Simulation summary

[ωB97M-V without VV10//ωB97X-D3(BJ)] gaseous GeF(NH2)3, name: triaminofluorogermane (remark: not checked against measurements): average static electronic dipole polarizability = 8.26 Å^3
[ωB97M-V without VV10//ωB97X-D3(BJ)] gaseous SbH, name: antimony monohydride (remark: not checked against measurements): average static electronic dipole polarizability = 6.81 Å^3
[ωB97M-V without VV10//ωB97X-D3(BJ)] gaseous IrI2, name: iridium diiodide (remark: not checked against measurements): average static electronic dipole polarizability = 18.3 Å^3
[ωB97M-V without VV10//ωB97X-D3(BJ)] gaseous Ca(allyl)2, name: bis(allyl)calcium (remark: not checked against measurements): average static electronic dipole polarizability = 16.7 Å^3
[ωB97M-V without VV10//ωB97X-D3(BJ)] gaseous Ga(OAc), name: (acetato)gallium (remark: not checked against measurements): average static electronic dipole polarizability = 9.36 Å^3
[ωB97M-V without VV10//ωB97X-D3(BJ)] gaseous SnBrI3, name: bromotriiodotin (remark: not checked against measurements): average static electronic dipole polarizability = 25.2 Å^3
[ωB97M-V without VV10//ωB97X-D3(BJ)] gaseous Mo(NtBu)F, name: (tert-butylimido)fluoromolybdenum (remark: not checked against measurements): average static electronic dipole polarizability = 15.9 Å^3
[ωB97M-V without VV10//ωB97X-D3(BJ)] gaseous MoOCl(NH2), name: amidochlorooxomolybdenum (remark: not checked against measurements; a ground state's spin is unsure): average static electronic dipole polarizability = 9.97 Å^3
[ωB97M-V without VV10//ωB97X-D3(BJ)] gaseous SH(NEt2), name: (diethylamido)hydridosulfur (remark: not checked against measurements): average static electronic dipole polarizability = 12.3 Å^3
[ωB97M-V without VV10//ωB97X-D3(BJ)] gaseous WOCl4(AsH3), name: (arsine)tetrachlorooxotungsten (remark: not checked against measurements): average static electronic dipole polarizability = 20.6 Å^3
[ωB97M-V without VV10//ωB97X-D3(BJ)] gaseous Se(NMe2)2, name: bis(dimethylamido)selenium (remark: not checked against measurements): average static electronic dipole polarizability = 14.5 Å^3
[ωB97M-V without VV10//ωB97X-D3(BJ)] gaseous LaH2(OH), name: dihydrido(hydroxo)lanthanum (remark: not checked against measurements): average static electronic dipole polarizability = 9.08 Å^3
[ωB97M-V without VV10//ωB97X-D3(BJ)] gaseous Ge(OH)(OtBu), name: (tert-butoxo)(hydroxo)germanium (remark: not checked against measurements): average static electronic dipole polarizability = 13.4 Å^3
[ωB97M-V without VV10//ωB97X-D3(BJ)] gaseous BH3(PH3), name: trihydrido(phosphine)boron (remark: not checked against measurements): average static electronic dipole polarizability = 7.02 Å^3
[ωB97M-V without VV10//ωB97X-D3(BJ)] gaseous Mo(NtBu)2, name: bis(tert-butylimido)molybdenum (remark: not checked against measurements; a ground state's spin is unsure): average static electronic dipole polarizability = 26.3 Å^3
[ωB97M-V without VV10//ωB97X-D3(BJ)] gaseous MgI(NH2), name: amidoiodomagnesium (remark: not checked against measurements): average static electronic dipole polarizability = 10.3 Å^3